Computed values

| formula | symmetry | functional | remark | highest-frequency Γ mode without LO–TO splitting [cm-1] |
|---|---|---|---|---|
| BeCdO₄Zn₂ | I4̄2m | PBEsol | without LO-TO splitting | 676 |
| Al₄NP₂Sb | P3m1 | HSE06 | without LO-TO splitting | 728 |